First-principles data

surface reaction HCOOH(ads) → COOH(ads) + H(ads) on Cp-covered Mo(321) (2.4 Cp nm⁻²), supercell area of 1.67 nm² by RPBE//rev-vdW-DF2 (remark: not checked against measurements; the layer has a lower arrangement that the search missed) => reaction energy relative to isolated adsorbed species, without coadsorbate interactions -0.41 eV
amorphous In-Ga-Zn oxide (In:Ga:Zn = 10:1:1), In atom (bonded to 5 O; 3.09 Å from the defect) at interstitial H (charge -1; as H on metal; nearest metals In at 1.9 Å, In at 2.2 Å, Ga at 2.9 Å, Zn at 2.9 Å and In at 3.1 Å) by LAK on r2SCAN geometries (remark: such values missed their lab check, which had only other elements; a learned potential made the glass; usually not the lowest form at this charge) => ¹¹⁵In NQCC (C_Q) 229 MHz
gaseous AlMe2(Me-amd), name: (N,N'-dimethylacetamidinato)dimethylaluminium by CCSD(T)//ωB97X-D3(BJ) (remark: not checked against measurements) => vertical IE 8.11 eV, adiabatic ionization potential 7.78 eV
the aqueous oxidation of the Ge-Ge bond of GeH2(GeH3)-GeH3 (a cluster model of germanium) by H2O2 with F⁻, 3 further explicit waters, etchant at 1 mol/L, its parts already together, one-step oxidation by ωB97M-V/SMD//B3LYP-D4 (remark: this method missed its lab check; the change with temperature is unreliable; ωB97M-V's barriers for Ge and SiGe are far above those from measured etch rates) => log10(k<sub>Eyring</sub>/s⁻¹) per bond at 80 °C with 1 mol/L pre-associated etchant -13.3
amorphous In-Ga-Zn oxide (In:Ga:Zn = 1:4:1), O atom (of a hydroxyl; neighbours Zn at 1.91 Å (which has 4 O), In at 2.18 Å (6 O); H at 0.973 Å; 0.97 Å from the defect) at interstitial H (charge +1; as a hydroxyl; nearest metals Zn at 2.4 Å, Ga at 2.6 Å, In at 2.7 Å, Ga at 2.9 Å and Ga at 3.3 Å) by LAK with a full core hole on r2SCAN geometries (remark: such values missed their lab check; a learned potential made the glass) => O K-edge XAS onset shift vs. the same atom in the defect-free structure 1.17 eV, O K-edge XANES centroid shift (same atom, with defect minus without) 0.62 eV
ordered Ga<sub>0.5</sub>Al<sub>0.5</sub>Sb [#115], lead-for-gallium substitution, ordered alloy by DD-RSH-CAM (remark: not converged with the cell's size; a charge may not be stable; this method missed its lab check on levels) => PL FWHM (300 K, hole capture, initial charge 0) 0.19 eV
the reaction cyclo[CH(SiI)CHCHCHCH]* → cyclo[CH(Si)CHCHCHCH]* + I* on Sc/Si-terminated ScSi(010) (axes c < a < b) by harmonic transition-state theory on optB88-vdW//rev-vdW-DF2 (remark: the same calculation in rev-vdW-DF2 missed its lab check on barriers) => log10 of the forward rate constant in s⁻¹ at 200 °C 11.6, log10 of the forward rate constant in s⁻¹ at 300 °C 11.7, log10 of the forward rate constant in s⁻¹ at 400 °C 11.8, log10 of the reverse rate constant in s⁻¹ at 300 °C, per site at unit coverages -3.1
tetragonal perovskite BTO, cobalt-for-titanium substitution by HSE (remark: the perfect host is probably unstable at 0 K; less sure for a partly filled d or f shell; a charge may not be stable; the host's gap is unsure; this method missed its lab check) => (2-/3-) thermodynamic transition level below the conduction band edge 0.06 eV
otherwise H-passivated Si(110) surface, reaction SiH3CH3(g) → SiH3* + CH3* (dissociative adsorption) at two top atoms that face each other across a trough (bare Si and bare Si), 1.25 nm² supercell by RPBE//r2SCAN+rVV10 (remark: not checked against measurements) => adsorption energy prior to reaction, negative for binding 0.12 eV, reaction energy ΔE, separated reactants → product -1.51 eV
(101)-oriented alpha-cristobalite SiO<sub>2</sub> with 4.9 Q3 Si-OH surface sites per nm², band of the Si-O stretch of O bonded to Mo and Si (mixed with the Mo-O stretch of O bonded to Mo and Si; one mode per cell) at the reacting site after the step O-MoCl3(OH)* + H2O → O-MoCl2(OH)2* + HCl (earlier: MoCl5 binds at O-H and loses Cl as HCl, then H2O replaces the grafted group's Cl with OH, releasing HCl), 1.6 nm² surface cell by r2SCAN+rVV10 (remark: such values missed their lab check in r2SCAN+rVV10; the product may have lower forms) => harmonic normal-mode frequency 988 1/cm, harmonic frequency with H replaced by D 988 1/cm
divanadium nitride [#162], osmium diffusion by exchange with a vacancy, substitutional on the V site, paired with a V vacancy, chemical potentials limited by the elemental phases or spontaneous vacancy formation, competing compounds neglected by PBEsol on r2SCAN geometries (remark: the same calculation in r2SCAN missed its lab check; diffusion in real samples may be far faster) => Q with thermal equilibrium vacancies (V-rich limit) 5.58 eV, Q with thermal equilibrium vacancies (N-rich limit) 3.90 eV
first intermediate in the aqueous cleavage of the Ge-Si bond of Ge(OH)2-Si on an edge of a ten-atom cage cut from silicon and capped with H, as on a (100) face, with Si elsewhere (a cluster model of SiGe) by HF, 3 further explicit waters, etchant at 1 mol/L, associative path; at this point: adduct by ωB97M-V/SMD//B3LYP-D4 => Wiberg bond order between the central Ge and the leaving Si 0.92, IAO charge on the central Ge atom 0.90 e, intrinsic atomic orbital (IAO) charge of the departing silicon 0.05 e, Wiberg bond index of the newly formed Ge–F bond 0.29
(0001)-oriented β-Si<sub>3</sub>N<sub>4</sub> with 6.0 NH<sub>2</sub> and 6.0 NH surface species per nm², band of the wag of NH2 bonded to Hf and Si (one mode per cell) at the reacting site after the step N-Hf(NH2)(NMe2)2* + NH3 → N-Hf(NH2)2(NMe2)* + HNMe2 (earlier: Hf(NMe2)4 binds at N-H and loses NMe2 as HNMe2, then NH3 replaces the grafted group's NMe2 with NH2, releasing HNMe2), 1.5 nm² surface cell by r2SCAN+rVV10 (remark: such values missed their lab check in r2SCAN+rVV10; the product may have lower forms) => harmonic normal-mode frequency 810 1/cm
wurtzite aluminum nitride [#186], silicon–silicon complex (Si<sub>Al</sub>–Si<sub>Al</sub>), charge 0, C1 but nearly Cs symmetry, local vibrational mode: the 2nd highest of 2, mostly of atoms other than the defect's Si and Si, in a phonon gap by r²SCAN (remark: its lab check passed, but had no case like this) => isotopic shift of the harmonic frequency on replacing both ²⁸Si atoms of the defect with ³⁰Si -0.9 1/cm
In dangling bond (backed by two P and one O) with Si in place of the In near the interface of HfO2 on In-terminated InP(001), depth 1.0 Å in InP from interface 2, between its lower cation-terminated (001) face and HfO<sub>2</sub> by HISS (remark: one site in one model; a hybrid's energy for a metal is a doubtful reference; not checked against measurements) => passivation reaction energy (negative if exothermic) exchanging atoms with Si and tetragonal In (Fermi level at mid-gap of InP) -0.94 eV
ZrO<sub>2</sub>(-111) (monoclinic, hydroxylated, bridging OH at 4.5 nm⁻²), surface Zr atom (bonded to 6 O, and to O of the adsorbate; 1.3 Å below the adsorbate-free surface's top heavy atom) beside reacted dicobalt hexacarbonyl tert-butylacetylene (rearranged), 0.75 nm⁻² coverage by r2SCAN on r2SCAN+rVV10 geometries (remark: other products may be lower) => Bader charge on Zr in the ground state 2.66 e, Bader charge on Zr in the core-hole state, including the charge of the hole 2.69 e
the second intermediate in the aqueous cleavage of the Si-As bond of SiH2(OH)-AsH2 (a cluster model of arsenic-doped silicon) by HF with H3O⁺, 3 further explicit waters, etchant at 1 mol/L, its parts already together, associative path; at this point: adduct by ωB97M-V/SMD//B3LYP-D4 => Wiberg bond order between the central Si and the leaving As 0.77, IAO charge on the central Si atom 1.13 e, intrinsic atomic orbital (IAO) charge of the departing arsenic 0.45 e, Wiberg bond index of the newly formed Si–F bond 0.48
cleavage of CC(O)CHC(CF)O* into CC(O)CHC(C)O* and F* on Al/Cu-terminated η2-CuAl(001) (setting with b shortest and a longest) by rev-vdW-DF2 (remark: the surface itself rearranges) => C-F bond length in the transition state (breaking bond) 1.93 Å, transition-state imaginary-mode wavenumber with immobile slab atoms, sign dropped 260 1/cm, net adsorbate charge at the transition state from Bader analysis -4.35 e, ΔZPE‡ (forward) -0.06 eV
Al3Sc [Pm-3m], randomly placed Cl atoms on Al sites, 12.0 per 100 lattice sites, or 16% of the Al sites by GGA-PBEsol (remark: many defects may have changed form on relaxing) => minimum Cl–Cl nearest-neighbor distance 2.88 Å, shortest Cl–Sc distance 2.46 Å, shortest Cl–Al distance 2.24 Å, minimum Sc–Sc nearest-neighbor distance 3.58 Å, shortest Sc–Al distance 2.75 Å, minimum Al–Al nearest-neighbor distance 2.61 Å
amorphous HfO<sub>2</sub> with 6.7 F atoms/nm², C atom (bonded to 3 H and C; C-C 1.52 Å) of intact adsorbed Ru(EtCp)2, 0.84 nm⁻² coverage by HSE06 ΔSCF on r2SCAN+rVV10 geometries (remark: its lab check passed, but had no case like this; one small patch, and a learned potential made the glass; the surface is metastable, as it has a lower form) => C 1s core-level binding energy (CLBE, from the surface's pre-adsorption vacuum level, aligned to one measured peak) 290.04 eV
reaction Cu(acac)2(g) + 3/2 O2(g) → Cu(s) + 2 CH3C(O)CHO(g) + 2 CH2CO(g) + H2O(g), acac: acetylacetonate by RPBE//rev-vdW-DF2 (remark: this method missed its lab check, putting depositions too far uphill) => reaction energy without zero-point or thermal corrections -1.91 eV, free energy of reaction, ΔG<sub>r</sub>, at 200 °C and a partial pressure of 1 bar for each gas -4.44 eV, free energy of reaction, ΔG<sub>r</sub>, at 300 °C and a partial pressure of 1 bar for each gas -4.90 eV, free energy of reaction, ΔG<sub>r</sub>, at 400 °C and a partial pressure of 1 bar for each gas -5.36 eV
Al-substituting Sn at the [001] symmetric tilt Σ5 (310) grain boundary in CsCl-type RhAl, solute concentration at the boundary of 1 atom/0.84 nm² by r²SCAN (remark: not checked against measurements) => lowest segregation energy, referenced to a substitutional site in bulk RhAl (negative values favour segregation) -1.60 eV
the reaction HfF4* + SiI3* → HfF3* + SiFI3* on Si-terminated HfSi(210) (axes b < c < a) by harmonic transition-state theory on optB88-vdW//rev-vdW-DF2 (remark: the same calculation in rev-vdW-DF2 missed its lab check on barriers; an adsorbate has partly split; close to its periodic image, so may depend on the cell's size; a much lower path may exist; only an estimate, as no saddle converged; further bonds break past the saddle) => log10 of the forward reaction rate per site in s⁻¹ at unit coverages and 200 °C -13.9, log10 of the forward reaction rate per site in s⁻¹ at unit coverages and 300 °C -9.2, log10 of the forward reaction rate per site in s⁻¹ at unit coverages and 400 °C -5.9, log10 of the reverse rate constant in s⁻¹ at 300 °C, per site at unit coverages -1.2
6-atom Sb cluster on the Rh(111) surface, adsorption only, no surface reaction by GGA-PBEsol (remark: the same calculation in r2SCAN+rVV10 missed its lab check; a larger cell may hold a lower, longer shape) => heaped or upright minus flat-lying energy difference 5.08 eV
Ni on a Co site at the Σ5 (310)[001] symmetric tilt grain boundary of CaF2-type CoSi<sub>2</sub>, solute concentration at the boundary of 1 atom/0.89 nm² by r²SCAN (remark: not checked against measurements; the host has moments that may be an artifact; the fracture surfaces are metastable) => Rice-Wang change in work of separation per solute atom, solute at its most stable site on either fracture surface (negative if embrittling) -0.10 eV, solute-induced change in work of separation, with the solute at its most stable site on either fracture surface -0.02 J/m^2, surface segregation energy from a substitutional site in bulk CoSi<sub>2</sub>, solute at its most stable site on either fracture surface (negative if bound) -0.23 eV
α-aluminum oxide [#167], vanadium-for-aluminum substitution, charge -1, spin 3/2, about C3 symmetry, nucleus: V with 6 O at 2.03 to 2.08 Å, part of the defect and with the most spin by DD-PBE0 on HSE06 geometries (remark: not checked against measurements) => ⁵¹V nuclear quadrupole coupling constant (NQCC) -0.56 MHz
alpha-germanium, bismuth–arsenic complex (Bi<sub>Ge</sub>–As<sub>Ge</sub>), at the measured lattice, charge 0, atom: Bi with 3 Ge at 2.71 Å and 1 As at 3.30 Å, part of the defect by r2SCAN ΔSCF (remark: such values missed their lab check, which had only other elements; one k-point can split like atoms by about 0.3 eV; the frozen core may make Bi's shifts too large) => Bi 4f core-level binding energy shift relative to substitutional Bi on the Ge site in charge state +1 -0.75 eV, initial-state component of the Bi 4f XPS chemical shift, referenced to bismuth substituting for germanium in the +1 charge state -0.74 eV, final-state contribution to the Bi 4f core-level shift relative to Bi on the Ge site in charge state +1 -0.01 eV
3C-SiC [F-43m], B on Si's site next to C on Si's site, 3C polytype, charge 0, spin 1/2, about Cs symmetry, nucleus: Si with 4 C at 1.88 to 1.92 Å, 4.32 Å from the atom with the most spin by DD-PBE0 on HSE06 geometries => integrated spin magnetization in the atom's Voronoi volume 0.010 electrons
aqueous-phase acidic Si–Br hydrolysis with H<sub>3</sub>O⁺ in a Si(SiH<sub>3</sub>)<sub>3</sub>–Br cluster representing silicon after halogen etching, etchant 1 mol dm⁻³, 1 additional explicit solvent water, associative mechanism by DLPNO-CCSD(T)/CBS//B3LYP-D4 plus ωB97M-V/SMD solvation (remark: this method missed its lab check; no saddle was found, so a constrained structure stands in for it; with so few waters the separated reactants lie too high, so the etchant seems too reactive) => first transition-state free energy referenced to the reactants at infinite separation (silicon–oxygen bond formation, 25 °C) 83.7 kJ/mol, Gibbs free energy of TS2 (Si–Br bond cleavage) relative to the separated reactants at 25 °C 124.4 kJ/mol
clean (100)-oriented TiN surface, Al atom (in CH3AlCl; bonded to C and Cl, and to N and Ti of the surface) of the adsorbed product of the step AlMe2Cl → AlMeCl* + Me*, 0.86 nm⁻² coverage by r2SCAN ΔSCF on r2SCAN+rVV10 geometries (remark: its lab check passed, but had no case like this; the program warned about the relaxation's electronic state; its calibration, in a metal, may not carry over; the product may have lower forms) => Al 2p3/2 binding energy (referenced to the Fermi level, calibrated to one measured line) 72.98 eV
SiCl<sub>3</sub>OC(CH<sub>3</sub>)(CHC(CH<sub>3</sub>)(O))* → acac* + SiCl<sub>3</sub>* over NiSi(010), Ni/Si termination, axes b < a < c, acac: acetylacetonate by harmonic transition-state theory on RPBE//rev-vdW-DF2 (remark: the path may rise further; may include a sideways shift of the top layer, which this method favours; only an estimate, as no saddle converged) => log10 of the reverse rate constant in s⁻¹ at 300 °C, per site at unit coverages -1.7, common logarithm of the reaction probability per molecule striking the surface from the gas at 300 °C -9.0
hydroxylated anatase TiO2(001), with 4.7 terminal OH per nm², C atom (in C6H16N2Ti; bonded to 2 H, N and C; one of 2 alike) of the adsorbed product of the step O-H* + O-Ti(NEtMe)3* → (O)2Ti(NEtMe)2* + HNEtMe (earlier: Ti(NEtMe)4 binds at O-H and loses NEtMe as HNEtMe), coverage 0.78 per nm² by r2SCAN+rVV10 (remark: the real surface's full reconstruction is left out; the product may have lower forms) => min. C-H bond distance 1.09 Å, C-H bond length (max) 1.10 Å, d_C-N 1.45 Å, C–C bond length 1.53 Å, z coordinate relative to the highest non-hydrogen atom of the slab without adsorbate 3.9 Å